Y3O4Cl (space group Cmcm), S substituting for O (site 1 of 3), 1 in 16 by DD-RSH-CAM => calculated widest gap near the Fermi level 6.198 eV, calculated gap between filled and empty levels 6.198 eV